Relaxed structures from a DFT study of these cases:
- bis(ethylcyclopentadienyl)ruthenium adsorbed on a full inhibitor layer of aniline (bound by aniline → C6H6N* + ½ H2; 3.0 per nm²) on bare Rh(111)
- the reaction Ru(EtCp)2 → C14H17Ru* + H* (by C-H scission; Ru(EtCp)2 = bis(ethylcyclopentadienyl)ruthenium) at a full inhibitor layer of aniline (bound by aniline → C6H6N* + ½ H2; 3.0 per nm²) on bare Rh(111)
- the reaction [C6H5N]H* + Ru(EtCp)2 → [C6H5N]Ru(EtCp)* + EtCpH (Ru(EtCp)2 = bis(ethylcyclopentadienyl)ruthenium) at a full inhibitor layer of aniline (bound by aniline → C6H6N* + ½ H2; 3.0 per nm²) on bare Rh(111)
- the reaction Ru(EtCp)2 → Ru(EtCp)* + EtCp* (Ru(EtCp)2 = bis(ethylcyclopentadienyl)ruthenium) at a full inhibitor layer of aniline (bound by aniline → C6H6N* + ½ H2; 3.0 per nm²) on bare Rh(111)
- bis(ethylcyclopentadienyl)ruthenium adsorbed on a full inhibitor layer of aniline (bound by aniline → C6H6N* + ½ H2; 3.0 per nm²), less one molecule per cell, on bare Rh(111)
- the reaction Ru(EtCp)2 → C14H17Ru* + H* (by C-H scission; Ru(EtCp)2 = bis(ethylcyclopentadienyl)ruthenium) at a full inhibitor layer of aniline (bound by aniline → C6H6N* + ½ H2; 3.0 per nm²), less one molecule per cell, on bare Rh(111)
- the reaction [C6H5N]H* + Ru(EtCp)2 → [C6H5N]Ru(EtCp)* + EtCpH (Ru(EtCp)2 = bis(ethylcyclopentadienyl)ruthenium) at a full inhibitor layer of aniline (bound by aniline → C6H6N* + ½ H2; 3.0 per nm²), less one molecule per cell, on bare Rh(111)

They can include metastable forms and reference structures, such as a clean host or a free molecule. Learned potentials proposed many of the starting structures, and made any amorphous part.

A slab (C26H30N2Rh64Ru, net moment 6.9 μB), relaxed in r2SCAN+rVV10 with the first 32 atoms held:
123
Lattice="10.7142 0 0 -5.3571 9.2788 0 0 0 27.5" pbc="T T F"
Rh 0 1.546 6
Rh 2.679 1.546 6
Rh 5.357 1.546 6
Rh 8.036 1.546 6
Rh -1.339 3.866 6
Rh 1.339 3.866 6
Rh 4.018 3.866 6
Rh 6.696 3.866 6
Rh -2.679 6.186 6
Rh 0 6.186 6
Rh 2.679 6.186 6
Rh 5.357 6.186 6
Rh -4.018 8.506 6
Rh -1.339 8.506 6
Rh 1.339 8.506 6
Rh 4.018 8.506 6
Rh 1.339 0.773 8.187
Rh 4.018 0.773 8.187
Rh 6.696 0.773 8.187
Rh 9.375 0.773 8.187
Rh 0 3.093 8.187
Rh 2.679 3.093 8.187
Rh 5.357 3.093 8.187
Rh 8.036 3.093 8.187
Rh -1.339 5.413 8.187
Rh 1.339 5.413 8.187
Rh 4.018 5.413 8.187
Rh 6.696 5.413 8.187
Rh -2.679 7.732 8.187
Rh 0 7.732 8.187
Rh 2.679 7.732 8.187
Rh 5.357 7.732 8.187
Rh 1.327 2.322 10.316
Rh 4.024 2.331 10.35
Rh 6.693 2.322 10.347
Rh 9.351 2.318 10.332
Rh 2.661 4.641 10.349
Rh -2.688 4.654 10.332
Rh 6.692 6.957 10.34
Rh -2.676 9.278 10.337
Rh 5.346 9.269 10.323
Rh 8.043 0.001 10.375
Rh 5.33 4.638 10.364
Rh -0.008 4.652 10.357
Rh -1.337 6.954 10.381
Rh 1.348 6.96 10.368
Rh 4.019 6.956 10.386
Rh -0.013 9.27 10.355
Rh -0.043 1.548 12.445
Rh 2.685 1.552 12.427
Rh 5.345 1.547 12.511
Rh -1.392 3.864 12.482
Rh 6.68 3.863 12.458
Rh 2.709 6.182 12.547
Rh 5.379 6.199 12.538
Rh 1.341 8.528 12.475
Rh -4.016 8.571 12.508
Rh 1.276 3.829 12.563
Rh -2.656 6.139 12.609
Rh 0.022 6.25 12.597
Rh -1.382 8.505 12.611
Rh 4.031 8.526 12.609
Rh 7.964 1.553 12.736
Rh 4.012 3.86 12.681
H -1.319 2.329 13.507
C 7.063 1.243 14.535
C 5.901 6.629 14.54
C 5.924 8.087 14.537
C 1.715 3.075 14.553
C 3.148 3.212 14.624
C 0.878 4.212 14.6
C 1.429 5.544 14.642
C 2.861 5.713 14.647
C 7.167 5.937 14.627
C -2.257 8.084 14.619
N 4.673 8.66 14.603
C -3.534 8.784 14.585
C 3.703 4.515 14.711
N 0.516 6.534 14.663
C -2.322 6.635 14.683
H 10.073 0.373 14.843
H 1.269 2.119 14.782
H 0.964 7.441 14.776
H 1.819 0.532 14.92
H 5.838 3.078 14.932
H -0.17 4.113 14.861
H 3.722 2.365 14.975
H 7.161 4.903 14.965
H -1.434 6.139 15.041
H 3.248 6.632 15.08
H 4.664 4.598 15.198
H 5.107 6.258 15.167
H -1.432 8.561 15.152
H 2.566 8.569 15.202
C 6.125 2.089 15.254
C 7.199 0.07 15.374
H -0.065 2.236 16.149
C 5.652 1.431 16.446
C 6.323 0.167 16.501
H 2.812 1.182 16.596
Ru 7.784 1.747 16.624
H -1.62 4.398 16.583
C -0.831 2.324 16.9
C -1.655 3.467 17.13
H 6.094 4.669 17.154
H 4.44 2.98 17.269
H 0.843 8.699 17.273
C 3.371 1.119 17.53
C 4.667 1.928 17.466
H -3.33 5.809 17.526
H 3.576 0.063 17.719
C 9.532 1.319 17.848
H 9.971 0.336 17.925
C 6.625 5.163 17.971
C 8.197 3.187 18.237
H 2.723 1.49 18.327
H 5.141 1.895 18.451
H 5.918 5.799 18.506
C 8.49 1.853 18.67
C 7.242 4.128 18.902
H 6.453 3.546 19.388
H 8.001 1.341 19.486
H 7.775 4.643 19.712

A slab (C26H30N2Rh64Ru, net moment 7 μB), relaxed in r2SCAN+rVV10 with the first 32 atoms held:
123
Lattice="10.7142 0 0 -5.3571 9.2788 0 0 0 27.5" pbc="T T F"
Rh 0 1.546 6
Rh 2.679 1.546 6
Rh 5.357 1.546 6
Rh 8.036 1.546 6
Rh -1.339 3.866 6
Rh 1.339 3.866 6
Rh 4.018 3.866 6
Rh 6.696 3.866 6
Rh -2.679 6.186 6
Rh 0 6.186 6
Rh 2.679 6.186 6
Rh 5.357 6.186 6
Rh -4.018 8.506 6
Rh -1.339 8.506 6
Rh 1.339 8.506 6
Rh 4.018 8.506 6
Rh 1.339 0.773 8.187
Rh 4.018 0.773 8.187
Rh 6.696 0.773 8.187
Rh 9.375 0.773 8.187
Rh 0 3.093 8.187
Rh 2.679 3.093 8.187
Rh 5.357 3.093 8.187
Rh 8.036 3.093 8.187
Rh -1.339 5.413 8.187
Rh 1.339 5.413 8.187
Rh 4.018 5.413 8.187
Rh 6.696 5.413 8.187
Rh -2.679 7.732 8.187
Rh 0 7.732 8.187
Rh 2.679 7.732 8.187
Rh 5.357 7.732 8.187
Rh 2.694 0.008 10.306
Rh 4.015 2.342 10.344
Rh 6.694 2.33 10.346
Rh 6.693 6.947 10.328
Rh -0.015 9.271 10.346
Rh 5.346 9.275 10.295
Rh 8.029 0.011 10.354
Rh 1.306 2.312 10.355
Rh 9.357 2.311 10.371
Rh -0.006 4.64 10.361
Rh 2.655 4.64 10.36
Rh 5.33 4.646 10.369
Rh 8.032 4.643 10.35
Rh -1.34 6.941 10.383
Rh 1.34 6.952 10.37
Rh 4.013 6.955 10.392
Rh 2.704 1.553 12.419
Rh -3.97 8.531 12.431
Rh 5.329 1.549 12.49
Rh -1.368 3.861 12.494
Rh 6.653 3.877 12.489
Rh 1.32 8.534 12.472
Rh 3.996 8.542 12.527
Rh -0.039 1.462 12.573
Rh 1.266 3.789 12.585
Rh -2.683 6.158 12.609
Rh 0.006 6.223 12.598
Rh 2.693 6.205 12.556
Rh 5.358 6.254 12.58
Rh -1.349 8.492 12.595
Rh 4.012 3.88 12.697
Rh 7.953 1.544 12.759
H 8.042 3.187 13.514
N 10.321 0.094 14.181
C -4.665 8.463 14.396
C -3.312 8.932 14.48
C 7.164 1.152 14.582
C 1.802 3.086 14.594
C 0.888 4.162 14.626
C 1.36 5.52 14.645
C 2.786 5.768 14.643
C 5.777 7.028 14.551
C -2.166 8.059 14.6
H 2.224 0.696 14.687
C 3.229 3.302 14.669
C 3.713 4.635 14.716
C 6.925 6.16 14.673
N 0.403 6.468 14.68
C -2.455 6.635 14.683
H 1.403 2.118 14.848
H 0.813 7.393 14.79
H -0.15 3.996 14.897
H 9.753 0.376 14.987
H 3.842 2.491 15.04
H 6.763 5.148 15.026
H 5.954 2.971 15.069
H -1.672 6.004 15.076
H 3.096 6.679 15.14
H 4.904 6.782 15.145
H 2.608 8.416 15.097
H 4.678 4.807 15.178
H -1.307 8.43 15.159
C 6.25 1.97 15.352
C 1.953 9.227 15.367
H 0.085 2.095 16.204
C 6.463 0.001 16.521
C 5.796 1.267 16.522
H 2.948 1.145 16.607
Ru 7.936 1.568 16.677
H -1.498 4.23 16.652
C -0.68 2.168 16.956
C -1.518 3.298 17.196
H 6.256 4.484 17.2
H 0.985 8.5 17.261
H 4.643 2.804 17.44
C 3.485 0.982 17.541
C 4.818 1.731 17.562
H -3.184 5.625 17.618
H -1.721 9.185 17.649
C 9.698 1.153 17.9
H 10.166 0.184 17.986
C 6.766 4.967 18.036
C 8.339 2.997 18.3
H 2.84 1.32 18.355
H 5.272 1.601 18.549
H 6.043 5.591 18.565
C 8.652 1.666 18.726
C 7.368 3.922 18.964
H 6.572 3.329 19.424
H 8.175 1.145 19.544
H 7.883 4.426 19.792

A slab (C12H12N2Rh64, net moment 6.2 μB), relaxed in r2SCAN+rVV10 with the first 32 atoms held:
90
Lattice="10.7142 0 0 -5.3571 9.2788 0 0 0 22.5" pbc="T T F"
Rh 0 1.546 6
Rh 2.679 1.546 6
Rh 5.357 1.546 6
Rh 8.036 1.546 6
Rh -1.339 3.866 6
Rh 1.339 3.866 6
Rh 4.018 3.866 6
Rh 6.696 3.866 6
Rh -2.679 6.186 6
Rh 0 6.186 6
Rh 2.679 6.186 6
Rh 5.357 6.186 6
Rh -4.018 8.506 6
Rh -1.339 8.506 6
Rh 1.339 8.506 6
Rh 4.018 8.506 6
Rh 1.339 0.773 8.187
Rh 4.018 0.773 8.187
Rh 6.696 0.773 8.187
Rh 9.375 0.773 8.187
Rh 0 3.093 8.187
Rh 2.679 3.093 8.187
Rh 5.357 3.093 8.187
Rh 8.036 3.093 8.187
Rh -1.339 5.413 8.187
Rh 1.339 5.413 8.187
Rh 4.018 5.413 8.187
Rh 6.696 5.413 8.187
Rh -2.679 7.732 8.187
Rh 0 7.732 8.187
Rh 2.679 7.732 8.187
Rh 5.357 7.732 8.187
Rh 2.697 0.013 10.313
Rh -1.332 2.326 10.345
Rh 4.002 2.35 10.345
Rh 6.687 2.334 10.33
Rh 6.696 6.949 10.336
Rh -0.017 9.272 10.347
Rh 2.675 9.271 10.335
Rh 5.355 9.276 10.299
Rh 1.32 2.32 10.364
Rh 2.658 4.64 10.368
Rh 5.327 4.648 10.38
Rh -2.682 4.654 10.355
Rh 0.002 4.651 10.378
Rh -1.337 6.947 10.39
Rh 1.34 6.945 10.357
Rh 4.021 6.953 10.386
Rh 2.71 1.561 12.438
Rh -3.969 8.542 12.435
Rh 5.363 1.555 12.482
Rh 7.99 1.57 12.477
Rh -1.389 3.84 12.487
Rh 6.685 3.832 12.489
Rh 2.699 6.205 12.539
Rh 3.979 8.547 12.538
Rh 1.33 8.556 12.47
Rh -0.059 1.481 12.587
Rh 1.258 3.791 12.641
Rh -2.677 6.143 12.629
Rh 0.016 6.246 12.604
Rh 5.366 6.254 12.579
Rh -1.339 8.51 12.602
Rh 4.017 3.876 12.728
N 10.306 0.09 14.193
C -4.664 8.471 14.397
C 5.797 7.032 14.546
C -3.321 8.965 14.488
C 2.819 5.837 14.634
C -2.165 8.1 14.605
H 2.194 0.73 14.713
C 1.793 3.164 14.674
C 3.228 3.363 14.725
C 0.895 4.258 14.673
C 3.73 4.692 14.731
C 1.393 5.611 14.654
C 6.956 6.176 14.678
N 0.464 6.589 14.676
C -2.43 6.671 14.694
H 0.924 7.502 14.733
H 9.724 0.302 15
H 1.377 2.216 14.983
H -0.139 4.117 14.973
H 6.795 5.167 15.045
H 3.843 2.562 15.121
H -1.643 6.058 15.106
H 3.13 6.787 15.06
H 4.931 6.78 15.144
H 4.703 4.85 15.175
H -1.31 8.478 15.163

A slab (C26H30N2Rh64Ru, net moment 5.8 μB), relaxed in r2SCAN+rVV10 with the first 32 atoms held:
123
Lattice="10.7142 0 0 -5.3571 9.2788 0 0 0 27.5" pbc="T T F"
Rh 0 1.546 6
Rh 2.679 1.546 6
Rh 5.357 1.546 6
Rh 8.036 1.546 6
Rh -1.339 3.866 6
Rh 1.339 3.866 6
Rh 4.018 3.866 6
Rh 6.696 3.866 6
Rh -2.679 6.186 6
Rh 0 6.186 6
Rh 2.679 6.186 6
Rh 5.357 6.186 6
Rh -4.018 8.506 6
Rh -1.339 8.506 6
Rh 1.339 8.506 6
Rh 4.018 8.506 6
Rh 1.339 0.773 8.187
Rh 4.018 0.773 8.187
Rh 6.696 0.773 8.187
Rh 9.375 0.773 8.187
Rh 0 3.093 8.187
Rh 2.679 3.093 8.187
Rh 5.357 3.093 8.187
Rh 8.036 3.093 8.187
Rh -1.339 5.413 8.187
Rh 1.339 5.413 8.187
Rh 4.018 5.413 8.187
Rh 6.696 5.413 8.187
Rh -2.679 7.732 8.187
Rh 0 7.732 8.187
Rh 2.679 7.732 8.187
Rh 5.357 7.732 8.187
Rh 2.683 0.011 10.342
Rh 1.342 2.333 10.33
Rh 4.012 2.339 10.343
Rh 6.685 2.322 10.336
Rh 9.366 2.317 10.314
Rh 0.005 4.649 10.34
Rh 8.024 4.654 10.337
Rh 6.692 6.958 10.346
Rh 5.356 9.272 10.336
Rh 2.671 4.647 10.376
Rh 5.327 4.644 10.38
Rh -1.339 6.962 10.355
Rh 1.357 6.95 10.354
Rh 4.03 6.953 10.391
Rh -0.006 9.27 10.359
Rh 2.693 9.257 10.367
Rh -0.041 1.574 12.436
Rh 2.69 1.571 12.446
Rh 5.355 1.541 12.483
Rh 8.018 1.544 12.492
Rh -1.38 3.834 12.454
Rh 6.691 3.825 12.477
Rh 0.01 6.209 12.483
Rh 1.331 8.517 12.498
Rh -4.003 8.577 12.511
Rh -2.639 6.131 12.595
Rh 2.695 6.218 12.608
Rh 5.398 6.196 12.565
Rh -1.344 8.509 12.602
Rh 1.249 3.881 12.654
Rh 3.999 3.864 12.702
Rh 4.029 8.537 12.654
C 6.018 8.093 14.544
C 1.604 3.294 14.641
C -3.385 5.968 14.627
C 6.036 6.63 14.558
C -2.168 6.7 14.629
C -2.163 8.149 14.589
N 4.764 8.673 14.62
C -3.456 8.822 14.577
C 3.053 3.304 14.695
C 0.859 4.524 14.674
C 3.736 4.548 14.711
C 2.984 5.821 14.678
H 10.225 0.391 14.817
H 8.183 0.96 14.763
H 1.876 0.579 14.905
H 1.084 2.382 14.923
H -0.179 4.463 14.987
H 7.338 4.938 14.981
H -1.261 6.236 14.996
H 3.56 2.424 15.077
H 7.27 2.411 15.095
C 1.576 5.74 15.094
H 3.483 6.689 15.101
H -1.354 8.615 15.136
H 4.727 4.54 15.151
H 5.27 6.223 15.202
H 5.143 0.863 15.303
C 7.843 1.617 15.592
H -1.061 2.774 15.576
N 1.085 6.579 15.942
C 5.645 0.551 16.216
C 9.052 2.21 16.292
C 6.931 0.845 16.474
H 9.685 1.435 16.734
H 8.755 2.885 17.098
H -1.999 5.197 17.216
H -3.084 7.628 17.191
C -0.305 9.033 17.291
H 0.422 3.99 17.443
H -1.365 9.101 17.514
Ru 0.296 6.891 17.562
H 2.832 8.846 17.689
C 7.336 0.248 17.797
C -1.24 5.418 17.951
H 6.711 6.334 17.956
C 0.039 4.773 18.08
C -3.554 7.315 18.125
C 0.706 8.852 18.288
H -4.362 8.012 18.351
H 7.654 1.023 18.507
C -1.354 6.4 18.985
C 0.717 5.36 19.184
C -2.539 7.271 19.263
H 0.484 8.909 19.347
H 1.702 5.103 19.539
H -2.193 8.283 19.498
C -0.135 6.356 19.727
H -3.028 6.907 20.175
H 0.107 6.999 20.56

A slab (C19H20N2Rh64Ru, net moment 6.6 μB), relaxed in r2SCAN+rVV10 with the first 32 atoms held:
106
Lattice="10.7142 0 0 -5.3571 9.2788 0 0 0 27.5" pbc="T T F"
Rh 0 1.546 6
Rh 2.679 1.546 6
Rh 5.357 1.546 6
Rh 8.036 1.546 6
Rh -1.339 3.866 6
Rh 1.339 3.866 6
Rh 4.018 3.866 6
Rh 6.696 3.866 6
Rh -2.679 6.186 6
Rh 0 6.186 6
Rh 2.679 6.186 6
Rh 5.357 6.186 6
Rh -4.018 8.506 6
Rh -1.339 8.506 6
Rh 1.339 8.506 6
Rh 4.018 8.506 6
Rh 1.339 0.773 8.187
Rh 4.018 0.773 8.187
Rh 6.696 0.773 8.187
Rh 9.375 0.773 8.187
Rh 0 3.093 8.187
Rh 2.679 3.093 8.187
Rh 5.357 3.093 8.187
Rh 8.036 3.093 8.187
Rh -1.339 5.413 8.187
Rh 1.339 5.413 8.187
Rh 4.018 5.413 8.187
Rh 6.696 5.413 8.187
Rh -2.679 7.732 8.187
Rh 0 7.732 8.187
Rh 2.679 7.732 8.187
Rh 5.357 7.732 8.187
Rh 2.693 0.004 10.349
Rh 1.345 2.329 10.322
Rh 6.669 2.328 10.344
Rh 9.365 2.331 10.307
Rh 8.023 4.659 10.341
Rh 6.696 6.957 10.345
Rh -5.353 9.272 10.322
Rh 2.698 9.276 10.332
Rh 4.019 2.334 10.361
Rh 2.662 4.64 10.364
Rh 5.324 4.64 10.376
Rh -0.001 4.669 10.359
Rh -1.344 6.967 10.39
Rh 1.343 6.956 10.355
Rh 4.024 6.955 10.38
Rh -0.004 9.266 10.372
Rh -0.047 1.567 12.418
Rh 2.688 1.56 12.445
Rh 5.359 1.517 12.546
Rh 8.03 1.566 12.461
Rh -1.392 3.84 12.458
Rh 6.681 3.825 12.483
Rh 2.714 6.188 12.533
Rh 5.373 6.205 12.536
Rh 1.381 8.531 12.469
Rh -4.007 8.575 12.51
Rh 1.242 3.82 12.629
Rh -2.663 6.133 12.619
Rh 0.015 6.257 12.587
Rh 4.021 8.553 12.594
Rh 3.996 3.856 12.739
Rh -1.353 8.52 12.754
C 5.83 6.668 14.542
N 0.524 6.775 14.505
C 5.883 8.126 14.533
C 0.778 4.383 14.634
C 1.368 5.713 14.609
C 2.808 5.819 14.64
C 7.073 5.936 14.635
N 4.655 8.746 14.593
C -3.564 8.792 14.591
C 1.584 3.215 14.662
C 3.024 3.312 14.703
C 3.622 4.598 14.743
C -2.396 6.598 14.693
C -2.313 8.05 14.664
H 10.142 0.466 14.769
H 8.072 1.367 14.816
H 1.813 0.549 14.911
H -0.276 4.313 14.89
Ru 0.518 8.673 14.87
H 1.109 2.287 14.959
H 7.021 4.9 14.963
H 3.204 6.76 15.008
H 3.578 2.458 15.069
H -1.533 6.078 15.085
H 4.589 4.656 15.224
H 5.021 6.314 15.158
H 5.665 2.414 15.259
H -1.568 8.466 15.363
C 7.319 0.941 15.473
C 6.032 1.503 15.712
H 3.017 8.457 16.335
C 2.12 9.052 16.285
H 3.25 1.068 16.516
C 5.351 0.657 16.636
C 0.903 8.876 16.998
C 4.018 0.896 17.274
H 4.304 3.008 17.684
H 0.68 8.083 17.698
H -1.641 9.272 17.812
C 4.057 2.093 18.226
H 3.089 2.236 18.708
H 4.811 1.95 19.002
